Computed values

Calculations on gaseous CuCp(C2H4) (name: (cyclopentadienyl)(ethylene)copper) with ωB97M-V without VV10//ωB97X-D3(BJ) yield an electric dipole moment of 2.57 D.